Computed values

compound, system, method, remark, result
Si(111) terminated with one Cl per outermost Si atom, "etch step Cl(g) → Cl (on the site's own Si), with the surface's Si-Si and Si-Si (the named bond) parted (the first reaction of Cl• near the Si-Si back bond of (*Si)2SiCl2; once the site has reacted with 1 Cl2), A = 1.15 nm² per surface cell", RPBE//r2SCAN+rVV10, not checked against measurements; an adsorbed atom starts beneath the surface; includes the strain of a crowded layer; without the halogen atom's spin-orbit coupling, adsorption energy before reaction (negative if bound) -0.22 eV
α-cristobalite SiO2(101) with 4.9 NH2/nm², "reaction N-H* + Hf(NEtMe)4 → N-Hf(NEtMe)3* + HNEtMe (first ligand exchange), lateral cell area of 1.63 nm²", HSE06-D3(BJ)//r2SCAN+rVV10, "not checked against measurements; the surface is metastable, as it has a lower form", "adsorption energy before reaction (negative if bound) -1.03 eV; energy of reaction between isolated reactants and isolated products -0.85 eV; energy of reaction from isolated reactants to isolated products, at the best site identified -1.00 eV; reaction energy to the adsorbed product state, referenced to the separated reactants, before desorption -0.95 eV; ΔE_des of the gaseous product 0.10 eV"